zinc-blende LiF (F-43m) by the relaxation of a second structure type (r2SCAN+rVV10) -> calculated change of the functional's gap to the rock-salt form 1.75 eV, change of volume to the rock-salt form -19.6 %
silver monobromide (F-43m) by the relaxation of a second structure type (r2SCAN) -> calculated change of the functional's gap to the rock-salt form -0.24 eV, change of volume to the rock-salt form -20.5 %
zinc-blende lithium iodide by the relaxation of a second structure type (r2SCAN) -> calculated change of the functional's gap to the rock-salt form -0.06 eV, change of volume to the rock-salt form -17.2 %
zinc-blende cadmium monoxide by the relaxation of a second structure type (r2SCAN+rVV10) -> calculated change of the functional's gap to the rock-salt form 0.08 eV, change of volume to the rock-salt form -20.1 %